DFT results

- (11-20)-oriented SnCuCl3 surface (R-3c, No. 167): r²SCAN+rVV10 (remark: perhaps lowered by a distortion) surface energy 0.19 J/m2
- ScNi3Ca4Na2O12 (C2, No. 5): DFT-r2SCAN shear modulus 69 GPa, Young's modulus 174 GPa
- Ag2Cr5V3 (P4/nmm, No. 129): DFT-r2SCAN formation energy 0.03 eV/atom
- MoMn3AlAs4 (Pm): r²SCAN+rVV10 density 6.03 g/cm³, energy above competing phases 115 meV/atom, cohesive energy 3.94 eV/atom, states at Fermi level 0.38 per eV per atom
- Rh5As2 (P4/nmm, No. 129): r²SCAN+rVV10 (remark: the magnetic order is undecided) magnetic moment 0.00 μB/atom
- TcGaLaBaO6 (R3, No. 146): DFT-HSE06 magnetic moment 0.15 μB/atom
- Bi2InCdRb (P2/m, No. 10): r²SCAN+rVV10 formation energy -0.28 eV/atom
- ScPtZn2 (Pmmn): DFT-r2SCAN shear modulus 47 GPa, Young's modulus 125 GPa